Calculated properties

When SiClF3_ads → SiClF2_ads + F_ads on silicon-terminated tetragonal MoSi2(112) is calculated with RPBE//rev-vdW-DF2 (remark: not checked against measurements), the ΔE of reaction with adsorbates at infinite separation is -0.98 eV.
When an O atom (bonded to Ru; one of 2 alike) of intact adsorbed RuO4 on H/Si(111) (1 ML, one H on each top Si) (surface coverage 0.87 nm⁻²) is calculated with r²SCAN ΔSCF on r²SCAN+rVV10 geometries (remark: its lab check passed, but had no case like this; at best metastable, as a reacted form is lower; a bond of the surface opens; less sure, as electrons probably drifted into a level that the hole pulls down), the O 1s BE (vs. E_vac of the adsorbate-free surface, one-point calibration to experiment) is 534.85 eV.
We ran r²SCAN ΔSCF on r²SCAN+rVV10 geometries on an O atom (in a molecule with no bond to the surface; bonded to C; one of 6 alike) of intact adsorbed Mo(CO)6 on OH-terminated amorphous SiO2 (4.1 OH nm⁻²) (surface coverage 0.69 nm⁻²) (remark: its lab check passed, but had no case like this; one small patch, and a learned potential made the glass; the surface is metastable, as it has a lower form) and found that its O 1s BE (vs. E_vac of the adsorbate-free surface, one-point calibration to experiment) is 539.19 eV, its EB(O 1s) − EB(substrate O 1s) is 0.99 eV, its initial-state contribution to the O 1s core-level shift relative to the substrate peak is 1.74 eV and its final-state term of ΔEB(O 1s) relative to the substrate peak is -0.75 eV.
We ran r²SCAN on r²SCAN+rVV10 geometries on the reaction Si-O + H2 → Si-H + H-O of one molecule with one Si-O bond in amorphous Si2N2O (at one 1.64 Å bond picked as typical, with the attacked Si bonded to 1 O and 3 N, and the leaving O to 2 Si at an angle of 157° to the bond) (remark: the same calculation in r2SCAN+rVV10 missed its lab check on reaction energies; a learned potential made the glass) and found that its energy of the product minus that of the free molecule plus the empty glass is 1.94 eV.
We ran r²SCAN+rVV10//rev-vdW-DF2 on Al adatom layer on Al-terminated NiAl(100) (1.0 nm² of surface per periodic cell) (remark: not checked against measurements) and found that its mean formation energy per adsorbate at 16.1 per nm², against Al(s) is -0.12 eV.
When PdSe in P42/m (r2SCAN-relaxed structure) is calculated with r²SCAN + SOC (remark: its Fermi surface is small, so slight doping could change this greatly; it has a gap, or nearly one, in some functional, so may be no metal), the areal ballistic conductance for transport normal to the (001) plane is 0.0177 ×10¹⁵ S/m², the areal ballistic conductance for transport normal to the (100) plane is 0.0162 ×10¹⁵ S/m², the areal ballistic conductance for transport normal to the (110) plane is 0.0162 ×10¹⁵ S/m², the areal ballistic conductance for transport normal to the (101) plane is 0.0165 ×10¹⁵ S/m² and the areal ballistic conductance for transport normal to the (111) plane is 0.0163 ×10¹⁵ S/m².
When an O atom (neighbours Ga at 1.87 Å (which has 4 O), In at 2.09 Å (5 O), In at 2.21 Å (5 O), In at 2.54 Å (4 O); 2.4 Å from the defect) at an O vacancy (charge 0; the missing O was bonded to 2 In and 1 Ga; nearest metals Ga at 1.9 Å, In at 1.9 Å, In at 2.4 Å, Zn at 3.3 Å and Zn at 3.4 Å) in underdense amorphous InGaZnO4 of density 4.75 g/cm³ is calculated with r²SCAN with a full core hole (remark: such values missed their lab check; a learned potential made the glass; the structure isn't a minimum in HSE06), the E_onset(with defect) − E_onset(without defect) for the same atom's O K-edge absorption is -0.11 eV and the O K-edge absorption centroid shift relative to the same atom without the defect is -0.26 eV.
When one H2O molecule in amorphous SiOCN network in which 11% of the atoms are hydrogen (simulation cell Si40O40N18C10H14) (transition state at a single cell's bottleneck: centre to nearest atom of the empty glass 3.09 Å, shortest guest–glass separation H···O 2.18 Å) is calculated with r²SCAN+rVV10 (remark: the glass is a bond-switching model; for the intact gas, which may also react with the glass; the top is approximate, as no saddle converged), the highest harmonic normal-mode frequency of the gas species with the glass network fixed is 3810 cm-1, the 2nd highest harmonic normal-mode frequency of the gas species with the glass network fixed is 3710 cm-1, the 3rd highest guest harmonic frequency in the frozen-host approximation is 1630 cm-1, the 4th largest harmonic wavenumber of the guest species with the host immobilized is 380 cm-1, the 5th largest harmonic wavenumber of the guest species with the host immobilized is 320 cm-1 and the 6th largest harmonic wavenumber of the guest species with the host immobilized is 260 cm-1.